Calculated properties

* YTiSi2O7 (space group C2, #5): r2SCAN+U K0 158 GPa
* Zr3Au4Ge2 (space group P-62m): r²SCAN unscreened Drude plasma energy 2.35 eV, unscreened plasma energy (minimum over polarisation directions) 2.17 eV, energy of the lowest plasmon mode 13.38 eV, solar absorptivity of the opaque material 49 %, light transmittance τv of a 10 nm layer 18 %, spectral width of the indefinite-permittivity range 0.00 eV
* KMg(SO4)2 (space group P-1, #2): r²SCAN E_hull 70 meV/atom, E_coh 4.43 eV per atom, crystal density 2.60 g/cm3
* MgCoIrGa (space group F-43m): r²SCAN unscreened Drude plasma energy 4.82 eV, energy of the lowest plasmon mode 18.71 eV, plasmonic figure of merit −ε′/ε″ at 633 nm 0.43, solar absorptivity of the opaque material 38 %, light transmittance τv of a 10 nm layer 25 %, mean imaginary dielectric constant ε₂ due to interband transitions at wavelengths of 800 to 2500 nm 30